First-principles data

r²SCAN molecular dynamics gives one impact of a neutral 35 eV Ar atom on reconstructed F-terminated amorphous Al2O3 (at normal incidence, aiming point 0.1 Å from the highest-lying atom (F), impact line 0.07 Å from F 1.3 Å higher than the top and 0.98 Å from Al at the top, slab temperature 0 K, depths taken below the host's highest atom, negative above it) (remark: one trajectory, not a mean; a learned potential made the glass) a projectile nearest-neighbour distance after 51.5 fs of 2.75 Å, a projectile nearest-neighbour distance after 75.9 fs of 2.51 Å, a projectile nearest-neighbour distance after 149.3 fs of 2.25 Å, a projectile nearest-neighbour distance after 175.1 fs of 3.25 Å, a projectile nearest-neighbour distance after 199.8 fs of 3.53 Å and a projectile nearest-neighbour distance after 251.7 fs of 3.18 Å.
r2SCAN meta-GGA predicts that interstitial O atom at the Ga-type core of a perfect 60-degree dislocation in gallium(III) arsenide (No. 216) (Burgers vector 1/2⟨110⟩, line along ⟨110⟩, glide plane (111), core structure: glide set, with a 5/7 ring and a single period, one defect per 16.0 Å of line) (remark: this method missed its lab check in Si) has an Eb to the dislocation (q = 0, Eb > 0 attractive) of 2.30 eV.